Calculated properties

[r2SCAN+rVV10//rev-vdW-DF2] elementary step *MoO((CH3)3CN) → *MoO + *(CH3)3CN on the (111) surface of molybdenum (remark: this method puts whole depositions too far uphill): reaction energy (each species adsorbed separately) = 0.81 eV
[optB88-vdW//rev-vdW-DF2] the reaction HCO* → CH* + O* on Ru(10-11) (remark: not checked against measurements): reaction energy (each species adsorbed separately) = -1.26 eV